{"compound": "Mg2CdZnTe4", "space_group": "P-4m2", "method": "PBEsol", "softest optical mode frequency at q = 0 (negative if unstable) [1/cm]": 31.65, "mean clamped-ion dielectric constant": 7.079, "κl,avg (300 K) [W/m·K]": 4.856, "in-plane (⊥ c) lattice thermal conductivity at 300 K [W/m·K]": 5.351, "lattice thermal conductivity parallel to c (300 K) [W/m·K]": 3.865, "average lattice thermal conductivity of the isotopically pure crystal at 300 K [W/m·K]": 4.963}
{"compound": "In₄P₂BiSb", "space_group": "P-4m2, no. 115", "method": "PBEsol+D3", "bulk elastic modulus [GPa]": 54}